Ca2PbBr6 (P-31m) by r²SCAN → effective mass of electrons 0.73 mₑ
monoclinic BiScS3 (P21/m, no. 11) by r²SCAN → effective mass of electrons 0.70 mₑ
monoclinic SnGe3Se3Te (Cm, no. 8) by rSCAN (remark: doubtful) → effective mass of electrons 0.24 mₑ
Al5P2As3 (C2) by LDA (remark: doubtful) → effective mass of electrons 0.34 mₑ
trigonal Al2Mg2Se3Te2 (P-3m1, no. 164) by r²SCAN+D3(BJ) → effective mass of electrons 0.32 mₑ
orthorhombic CdMgCs2SbAs (I212121, no. 24) by r²SCAN → effective mass of electrons 0.20 mₑ
monoclinic Hf3S2Se2Te2 (C2, no. 5) by GLLB-SC → effective mass of electrons 0.52 mₑ
trigonal PtSnTiSe6 (P312, no. 149), two-dimensional (2D) nanosheet, 2 layers by LDA (remark: doubtful: the gap is so narrow that the bands may be inverted) → effective mass of electrons 0.67 mₑ